r2SCAN gives Ti2TaNbSe8 in Cm, monoclinic (remark: doubtful: it includes the strain energy of another functional's geometry) a ΔE_f of -0.86 eV per atom.
HSE06 gives a (100) thin film of SrTeO4 (roughly 8 Å in thickness, outermost O sites occupied by S) an electron affinity of 5.49 eV.
PBEsol predicts that neutral interstitial hydrogen (H_i) in Au3In2Sb in C2/m, monoclinic (36-atom simulation cell) (remark: doubtful) has a density of states N(E) averaged over approximately E_F ± 0.4 eV of 0.370 states/eV per atom.
r2SCAN gives Sc5Bi2Sb2Te in C2/m a ΔE_f of -1.07 eV per atom.
r2SCAN gives a molybdenum-for-titanium substitution (Mo_Ti) in L12 TiPt3 (1 out of 8) a lattice parameter a of 3.925 Å, a mean distance between the dopant and its 12 nearest neighbours of 2.790 Å and an atomic volume change ΔΩ/Ω_0 of 0.351 %.
r2SCAN predicts that the (010) surface of ZrRhGe in Pnma (6.0 Å film) (remark: doubtful: the cells may differ in a second way, such as a distortion that only some of them made, so their differences needn't come from the stated change) has a surface energy of 2.08 J/m2.
r2SCAN gives a neutral nickel-site vacancy (V_Ni) (site 2 of 2) in Ti8PdNi3 in P4/mmm, tetragonal (48-atom simulation cell) a density of states N(E) averaged over approximately E_F ± 0.4 eV of 0.828 states/eV per atom.
HSE12s predicts that Ca2RuH6 in Fm-3m, cubic has a calculated energy band gap of 4.16 eV.
LDA predicts that Ga3PAsSb in Cmc2_1, orthorhombic has an electron band mass of 0.05 m_0.
r2SCAN gives La substituting for Y (next to 6 S) in Y3SeS2 in P-3m1 (1 in 12) a substitution energy of -0.26 eV.
r2SCAN+rVV10 predicts that a gallium-for-germanium substitution (Ga_Ge) in Li2SnGeS4 in Cm, monoclinic (1 out of 4) has a substitution energy of -0.03 eV.
r2SCAN gives Sb substituting for Se (site 2 of 3) in TaW3S2Se6 in P-6m2 (16.7% Sb) a density of states N(E) averaged over approximately E_F ± 0.4 eV of 0.353 states/eV per atom.
HSEsol+SOC predicts that BaPt3(11-20) in R-3m, rhombohedral (9.1 Å thick layer) has a density of states N(E) averaged over approximately E_F ± 0.2 eV of 0.552 states/eV per atom.
HSE06 predicts that La substituting for Ba in Ba2ZrFeO6 in Fm-3m (1 in 6) (remark: doubtful: the run may have ended in a false, metastable or unconverged electronic or spin state) has a M_tot per cell of 5 μ_B and a largest single-site spin moment (m_max) of 1.869 μ_B.
HSE06 predicts that the (110) surface of CsLiSeO4 in F-43m (14.4 Å film) has a surface energy of 0.27 J/m2.
HSE06 predicts that CdZn2O3(100) in I-4m2, tetragonal (5.0 Å thick layer) has a calculated energy band gap of 2.20 eV.
r2SCAN+SOC predicts that a neutral palladium-site vacancy (V_Pd) in Y2Pd2Al in P4/mbm, tetragonal (30-atom simulation cell) has a density of states N(E) averaged over approximately E_F ± 0.4 eV of 0.605 states/eV per atom.
r2SCAN gives LaVNiP2 in I-4m2, tetragonal a calculated energy band gap of 0.00 eV.
r2SCAN predicts that NbV2 in P6_3/mmc, hexagonal has a lattice parameter a of 5.092 Å and a lattice parameter c of 8.054 Å.
mBEEF predicts that Hf2AlB6(10-10) in P6/mmm, hexagonal (13.9 Å thick layer) (remark: doubtful: it includes the strain energy of another functional's geometry) has a surface energy of 3.35 J/m2.
HSE06 gives La2MoO6 in P2_1/c, monoclinic a lattice parameter a of 5.577 Å, a lattice constant b of 6.203 Å and a lattice parameter c of 9.212 Å.
PBEsol gives the (010) surface of Pb2Cd2SnSe5 in R-3m (8.4 Å film) a valence band maximum below the vacuum level of 4.59 eV.
HSE06 gives Mg2HgZnTe4(11-20) in P3m1, trigonal (9.0 Å thick layer) a calculated energy band gap of 2.42 eV.
HSE06 predicts that a neutral aluminum-site vacancy (V_Al) (next to 4 P) in Al4P3As in Pmm2, orthorhombic (relative to the pure elements, supercell of 32 atoms) has a defect formation energy of 5.71 eV.